DFT results

r2SCAN gives a Ba1 Ga2 H2(10-11) slab [P-3m1] (H-terminated, with Ga beneath) a change in distance of the outermost H atoms from the slab midplane on relaxation of -0.03 Å. RPA+ on r2SCAN's orbitals gives Cs migration by the vacancy mechanism in CsBr (CsCl-type, charge -1) (remark: not checked against measurements) an activation energy for one nearest-neighbor hop (4.33 Å) of 0.40 eV. r2SCAN with HSE06 band edges gives a zinc self-interstitial (Zn_i) in hexagonal ZnSe (in the growth that favours it most) (remark: further charges may be stable) an E_f(q = +2, EF = E_VBM) of -0.38 eV, an E_f(q = +1, EF = E_VBM) of 1.01 eV and an E_f(q = 0, EF = E_VBM) of 2.78 eV. r2SCAN gives a random alloy of Cu0.254Al0.746 [Fm-3m] a volume of 14.6 Å³/atom. r2SCAN+rVV10 gives an ordered In0.5Ga0.5Br2(010) slab [P2/c] (terminated by 2 Br, with In beneath) a change in distance of the outermost Br atoms from the slab midplane on relaxation of -0.03 Å. r2SCAN gives the (10-14) surface of ScAl(BO3)2 [R-3] (ending in O over O and B) a surface energy of 0.99 J m-2. r2SCAN with HSE06 band edges gives a silicon vacancy (VSi) in 24R-SiC (site 3a at 0 0 0.71) a FWHM at room temperature of the luminescence from hole capture by a centre of charge +1 of 0.37 eV. r2SCAN+rVV10 with HSE06 band edges gives interstitial H in chalcopyrite CuGaTe2 [I-42d] a (1+/1−) level relative to the valence band maximum of 0.54 eV and a (1+/1−) level's depth below the conduction band minimum of 0.85 eV. r2SCAN+rVV10 predicts that a Rb2C6O4Br2·2H2O(11-1) slab [P2_1/c] (terminated by Br (out of BrH), with half a plane of Rb2O2, H (out of BrH) and OH beneath, from the bulk band edges) has an electron affinity (EA) of 3.47 eV. r2SCAN+rVV10 gives Fe2 Ta1 Te3 [P2_1/m] a ΔHf of -0.23 eV/atom. HSE06 predicts that a La1 O9 Ta3(001) slab [C2/m] (terminated by 6 O, with 3 Ta beneath, from the bulk band edges) has an electron affinity (EA) of 4.38 eV. r2SCAN+rVV10 gives stannite Cu2HgSiTe4 a theoretical smallest direct gap including spin–orbit coupling (SOC) of 0.19 eV.